Simulation summary

compound, system, method, remark, result
H transfer from adsorbed CH2NH to the Mo/Si-terminated tetragonal MoSi2(110) surface to give CH2N* and H*, -, RPBE//rev-vdW-DF2, not checked against measurements, ΔrE for separately adsorbed species -0.03 eV
amorphous SiO2 film surface with an areal OH density of 4.1/nm², "reaction O-H* + HfCp(NMe2)3 → O-Hf(C5H5)(NMe2)2* + HNMe2 (HfCp(NMe2)3 = (cyclopentadienyl)tris(dimethylamido)hafnium) at a full inhibitor layer of butanoic acid (bound by nPrCOOH + OH* → C4H7O2* + H2O; 3.4 per nm²), less one molecule per cell,, 1.45 nm² supercell", r2SCAN+rVV10, not checked against measurements; one patch of a glass that a learned potential made; the slab has a lower form, "reaction energy to the adsorbed products, relative to the separated reactants -2.19 eV"
"loss of one O atom from adsorbed OSiO to the Ru(0001) surface, leaving SiO* and O*", -, optB88-vdW//rev-vdW-DF2, not checked against measurements, ΔrE for separately adsorbed species -0.15 eV
the reaction MoO2Br2* + Si* → MoO2Br* + SiBr* on Mo(110), -, r2SCAN+rVV10//rev-vdW-DF2, this method puts whole depositions too far uphill, ΔrE for separately adsorbed species 0.85 eV
"W (110), bare", "reaction [O]* + MoCl5 → Cl* + [O]MoCl4 at a full inhibitor layer of butanoic acid (bound by nPrCOOH → C4H7O* + O* + ½ H2; 4.0 per nm²), 1.48 nm² supercell", r2SCAN+rVV10, not checked against measurements, ΔE_rxn (separated reactants → separated products) 0.83 eV
the reaction Ti(NH3)F4* → Ti(NH2)(HF)F3* on N/Ti-terminated TiN(100), -, RPBE//rev-vdW-DF2, this method puts whole depositions too far uphill, ΔrE for separately adsorbed species 1.38 eV
CHCHCHC* → CHCHC* + CH* on Al-terminated RuAl(100), -, r2SCAN+rVV10//rev-vdW-DF2, not checked against measurements, ΔrE for separately adsorbed species 0.66 eV
amorphous HfO2 with 6.7 OH per nm², "reaction O-[C3H9Si]* + Hf(MeCp)2Me2 → O-Hf(MeCp)2Me* + [C3H9Si]Me (Hf(MeCp)2Me2 = dimethylbis(methylcyclopentadienyl)hafnium) at a full inhibitor layer of (dimethylamino)trimethylsilane (bound by SiMe3(NMe2) + H* → SiC3H9* + C2H7N; 2.5 per nm²), less one molecule per cell,, 1.19 nm² cell", ωB97M-V//r2SCAN+rVV10, not checked against measurements; one patch of a glass that a learned potential made, "reaction energy to the adsorbed products, relative to the separated reactants -0.13 eV; ΔE_rxn (separated reactants → separated products) -1.08 eV"
hydroxylated wurtzite ZnO(0001) (5.6 bridging OH nm⁻²), "reaction O-H* + ZrCl4 → O-ZrCl3* + HCl (first ligand exchange), 1.08 nm² surface cell", HSE06-D3(BJ)//r2SCAN+rVV10, not checked against measurements; the polar slab has an unscreened field, "ΔE_rxn from the separated reactants to the separated products -2.39 eV; best-site reaction energy including product desorption, from separated reactants to separated products (best of the sites found) -2.69 eV"
the reaction cyclo[CCHCH2CHCHCHCH2CH]* + O* → cyclo[CCCH2CHCHCHCH2CH]* + OH* on Rh(111), -, r2SCAN+rVV10//rev-vdW-DF2, not checked against measurements; the slab's lower magnetic state isn't used, ΔrE for separately adsorbed species 0.14 eV
the reaction Ti(N(CH3)2)3(Cp)* → Ti(N(CH3)2)2(Cp)* + N(CH3)2* on Si-terminated C49-TiSi2(021) (axes a < c < b), -, rev-vdW-DF2, this method puts whole depositions too far uphill, ΔrE for separately adsorbed species -1.57 eV
the reaction tmeda* → CH3N(CH2)CH2CH2N(CH3)CH3* + H* on Ni/Si-terminated NiSi(111), tmeda: tetramethylethylenediamine, r2SCAN+rVV10//rev-vdW-DF2, not checked against measurements, ΔrE for separately adsorbed species -0.50 eV
otherwise clean silicon (001) surface with 2×1 periodicity and a single antimony atom immediately below the reaction site, "reaction H* + H* → H2(g) (recombinative desorption) at the two atoms of one dimer (Si-H and Si-H), 2.36 nm² surface cell", r2SCAN+rVV10, not checked against measurements, "overall reaction energy, products separated 2.13 eV; energy of reaction to the adsorbed products (desorption not included) 2.07 eV; E_des of the gaseous product 0.06 eV"
reaction between AlH(CH3)2 and Ni(tmeda)Cl2 giving AlH(CH3)2Cl and Ni(tmeda)Cl on the Al/Ni-terminated (110) facet of NiAl (all species adsorbed), tmeda: tetramethylethylenediamine, r2SCAN+rVV10//rev-vdW-DF2, this method puts whole depositions too far uphill, ΔrE for separately adsorbed species 0.00 eV
SiHF2* → SiF2* + H* on the Si-terminated NiSi2(111) surface, -, r2SCAN+rVV10//rev-vdW-DF2, not checked against measurements, ΔrE for separately adsorbed species 0.22 eV
β-Si3N4(0001) with 6.0 NH2 and 6.0 NH per nm², "reaction N-H* + N-Hf(NEtMe)3* → (N)2Hf(NEtMe)2* + HNEtMe (later ligand exchange; following N-H* + Hf(NEtMe)4 → N-Hf(NEtMe)3* + HNEtMe; the grafted Hf is bonded to one NH and one NH2 of the surface), 1.50 nm² cell", r2SCAN+rVV10, not checked against measurements, "overall reaction energy, products separated 0.44 eV; ΔE_rxn (separated products, best site found) 0.34 eV; energy of reaction to the adsorbed products (desorption not included) -0.02 eV; E_des of the gaseous product 0.46 eV"